PbSnPF [Amm2], at 4 GPa; PW91; density of states within about 0.2 eV of the Fermi energy 0.253 states/eV per atom; ⟨vF⟩ 5.788 10⁵ m/s
Sn2CO [#166]; LDA (VWN); density of states within about 0.2 eV of the Fermi energy 0.393 states/eV per atom; ⟨vF⟩ 6.147 10⁵ m/s
LaIn3 [#221]; DFT-PBE; density of states within about 0.2 eV of the Fermi energy 0.517 states/eV per atom; G_VRH 25.33 GPa; Young's modulus (Voigt–Reuss–Hill average) 64.35 GPa; single-crystal elastic constant C11 77.39 GPa; single-crystal elastic constant C12 31.35 GPa; single-crystal elastic constant C44 27.00 GPa
NiAg3 [#123], -0.5% [110] uniaxial strain; WC (remark: doubtful); density of states within about 0.2 eV of the Fermi energy 0.556 states/eV per atom